First-principles data

BAs (boron monoarsenide) in F-43m, no. 216, brittle cleavage parallel to the (110) crystallographic plane, cleaved between atomic layers 1.69 Å apart, each surface terminated by both B and As by r2SCAN -> normal traction Tn at rigid opening δ = 1.4 Å 18.9 GPa, normal traction Tn at rigid opening δ = 1.9 Å 7.70 GPa, normal traction Tn at rigid opening δ = 2.6 Å 2.11 GPa, normal traction Tn at rigid opening δ = 3.6 Å 0.37 GPa
Cu in Fm-3m, cleavage through a sheet of Li on Cu sites in the (100) plane, 3.92 Li per nm² or 1 per 4 primitive cells of the plane, neutral cell, cut between atomic planes 1.79 Å apart by r2SCAN -> normal traction Tn at rigid opening δ = 0.25 Å 15.5 GPa, normal traction Tn at rigid opening δ = 0.45 Å 20.0 GPa, normal traction Tn at rigid opening δ = 0.6 Å 20.7 GPa, normal traction Tn at rigid opening δ = 0.65 Å 20.7 GPa, normal traction Tn at rigid opening δ = 0.9 Å 18.8 GPa, normal traction Tn at rigid opening δ = 1.4 Å 12.1 GPa
PtSi (platinum monosilicide) in Pnma, no. 62, brittle cleavage parallel to the (011) crystallographic plane, MnP structure, setting with c > a > b, interlayer spacing 1.03 Å at the cut, Si termination on both surfaces by r2SCAN (remark: in r2SCAN the structure is unstable, or nearly so, even before it's strained) -> normal traction Tn at rigid opening δ = 1.4 Å 8.06 GPa, normal traction Tn at rigid opening δ = 1.9 Å 4.03 GPa, normal traction Tn at rigid opening δ = 2.6 Å 1.68 GPa, normal traction Tn at rigid opening δ = 3.6 Å 0.33 GPa
PdCu3 in Pm-3m, no. 221, brittle cleavage parallel to the (111) crystallographic plane, L12, cleavage-plane spacing 2.12 Å, symmetric Cu/Pd mixed termination by r2SCAN -> normal traction Tn at rigid opening δ = 1.4 Å 10.1 GPa, normal traction Tn at rigid opening δ = 1.9 Å 5.46 GPa, normal traction Tn at rigid opening δ = 2.6 Å 2.18 GPa, normal traction Tn at rigid opening δ = 3.6 Å 0.54 GPa